First-principles data

formula, space group, functional, remark, energy of mixing from ScSi and ScGe in the Cmcm structure [meV/atom]
Sc2SiGe, Pm, rMS-RPBEl, doubtful: it includes the strain energy of another functional's geometry, 10.43
ordered ScSi0.25Ge0.75, Cm, rMS-RPBEl, doubtful: it includes the strain energy of another functional's geometry, 5.740